1. SnCuRhTi (F-43m), neutral point defect Ti_Cu, 32 atoms per supercell: PBEsol (remark: doubtful: the moment doesn't fit the electron count, so bands are partly filled on this k-mesh) total magnetization of the cell 1.716 μB, largest on-site spin moment 0.946 μB
2. YbNi4Cd (F-43m), Cu substituting for Ni, 1 in 16: HSE06 (remark: doubtful) total magnetization of the cell 5.74 μB
3. V2AgScO7 (C2), point defect W_V, site fraction 1/6: WC total magnetization of the cell 1 μB, largest on-site spin moment 0.742 μB
4. MgCd5Se2Te4 (P3m1), Sb substituting for Te (site 3 of 4), 1 in 12: optB88-vdW (remark: doubtful: the moment doesn't fit the electron count, so bands are partly filled on this k-mesh) total magnetization of the cell 0.552 μB, largest on-site spin moment 0.243 μB
5. GaInLi2S4 (I-4), point defect Ge_In, site fraction 1/4: r²SCAN+D3(BJ)-ATM total magnetization of the cell 0.997 μB, largest on-site spin moment 0.198 μB
6. CrLi2F6 (P4_2/mnm), point defect Zn_Li, site fraction 1/8: LDA+U total magnetization of the cell 9 μB, largest on-site spin moment 2.446 μB
7. Al3In3N4P2 (P1), point defect Ge_P (next to 4 Al), site fraction 1/4: r²SCAN+D3(BJ)-ATM (remark: doubtful: the moment doesn't fit the electron count, so bands are partly filled on this k-mesh) total magnetization of the cell 0.562 μB, largest on-site spin moment 0.093 μB
8. α-MoMnO4, point defect Al_Mn (site 2 of 2), doped with 25% aluminum: r²SCAN+rVV10 (remark: not the ground state) total magnetization of the cell 16 μB, largest on-site spin moment 4.191 μB
9. ZnSiO3 (Ibam), point defect Nb_Zn, doped with 12.5% niobium: r2SCAN (remark: doubtful) total magnetization of the cell 2.901 μB
10. V2MgO6 (C2/m), point defect Sn_V, site fraction 1/12: MS1 total magnetization of the cell 1 μB, largest on-site spin moment 0.650 μB
11. TlTaF6 (R-3), neutral Tl vacancy, 32-atom cell: N12 (remark: doubtful) total magnetization of the cell 0.001 μB, largest on-site spin moment 0.000 μB
12. Sb4SSeTe4, neutral point defect V_Sb (site 4 of 4) in a sheet, 20 atoms per supercell: HSE06 (remark: doubtful) total magnetization of the cell 0.000 μB, largest on-site spin moment 0.000 μB
13. WRb3O3F3 (R3), point defect As_O, site fraction 1/9: optB88-vdW total magnetization of the cell 1 μB, largest on-site spin moment 0.727 μB
14. delafossite InAgO2, point defect Pd_In, site fraction 1/7: r²SCAN+D3(BJ)-ATM total magnetization of the cell 0.926 μB, largest on-site spin moment 0.581 μB
15. Fe3GaSn2 (P6/mmm), neutral Ga-on-Fe antisite, 36-atom cell: r2SCAN (remark: doubtful) total magnetization of the cell 3.066 μB
16. Ca2Al2Se5 (P-3m1), P substituting for Se (6-fold site), 1 in 20: r²SCAN+D4 (remark: doubtful: the moment doesn't fit the electron count, so bands are partly filled on this k-mesh) total magnetization of the cell 0.778 μB, largest on-site spin moment 0.227 μB
17. Cu2NaH2Se2O10 (C2/m), neutral point defect V_H, 34 atoms per supercell: PBEsol+SOC total magnetization of the cell 0.998 μB, largest on-site spin moment 0.259 μB, maximum absolute local orbital moment 0.013 μB
18. rhombohedral double perovskite BiBa2SbO6, point defect Zn_Bi, site fraction 1/4: AM05+U (remark: doubtful) total magnetization of the cell 0.007 μB, largest on-site spin moment 0.000 μB
19. 2H-NiBaO3 (P6_3/mmc), point defect Zn_Ni, site fraction 1/6: r2SCAN total magnetization of the cell 2 μB, largest on-site spin moment 0.268 μB
20. K3OBr (P4/mbm), neutral point defect V_K (10-fold site), 30 atoms per supercell: optPBE-vdW total magnetization of the cell 1 μB, largest on-site spin moment 0.206 μB
21. MgO2 (Pa-3), Pt substituting for Mg, 6.25% Pt: PBEsol (remark: doubtful: the cell's symmetry or starting geometry may have kept it from a lower structure) total magnetization of the cell 2 μB, largest on-site spin moment 1.144 μB
22. orthorhombic perovskite GaLaO3, point defect P_O (site 2 of 2), site fraction 1/24: PBEsol total magnetization of the cell 1 μB, largest on-site spin moment 0.329 μB
23. SrSiO3 (Pm-3m), Au substituting for Si, 1 in 8: LDA total magnetization of the cell 0.998 μB, largest on-site spin moment 0.468 μB
24. 2H beta-CuCNS, point defect Zr_Cu, site fraction 1/8: r²SCAN+D3(BJ) total magnetization of the cell 3 μB, largest on-site spin moment 0.816 μB
25. berndtite (SnS2) (P-3m1), point defect Au_Sn, site fraction 1/9: rVV10 (remark: doubtful) total magnetization of the cell 0.333 μB, largest on-site spin moment 0.086 μB
26. CrN (I4/mmm), point defect Mn_Cr, site fraction 1/16: r2SCAN (remark: doubtful: the moment doesn't fit the electron count, so bands are partly filled on this k-mesh) total magnetization of the cell 0.815 μB, largest on-site spin moment 3.207 μB
27. alpha-V2O5, point defect Mg_V, doped with 12.5% magnesium: r²SCAN+D3(BJ) (remark: doubtful: this method may have relaxed the cell to another structure than the given one) total magnetization of the cell 1 μB, largest on-site spin moment 0.451 μB
28. Al4P2AsSb (I-4), neutral point defect V_P (site 1 of 2), 40 atoms per supercell: LAK total magnetization of the cell 1 μB, largest on-site spin moment 0.043 μB
29. CrCu2S4, point defect Fe_Cu in a sheet, site fraction 1/8: PBEsol total magnetization of the cell 3 μB, largest on-site spin moment 2.312 μB
30. GaCuCl2I2 (P1), neutral point defect V_I (site 2 of 2), 36 atoms per supercell: PBEsol total magnetization of the cell 1 μB, largest on-site spin moment 0.221 μB
31. Ni2AgAsO6 (R3), point defect Pb_Ag, site fraction 1/4: r²SCAN+rVV10 total magnetization of the cell 11 μB, largest on-site spin moment 1.612 μB
32. BaAl2O4 (P6322), Pb substituting for Al, 25% Pb: r2SCAN total magnetization of the cell 1 μB, largest on-site spin moment 0.218 μB